{"formula": "EuBrCl2", "sg": "Pm", "xc": "r²SCAN+rVV10", "Eu 5d orbital occupancy per atom": 1.6, "Eu 4f orbital occupancy per atom": 6.4, "barycentre of the filled part of the Eu 4f band referenced to the Fermi energy [eV]": -0.98, "Br 4p orbital occupancy per atom": 5.2, "barycentre of the filled part of the Br 4p band referenced to the Fermi energy [eV]": -1.35, "Cl 3p orbital occupancy per atom": 5.4}
{"formula": "Fe3Si", "sg": "Pm-3n", "xc": "r²SCAN", "DOS at the Fermi level [per eV per atom]": 0.39}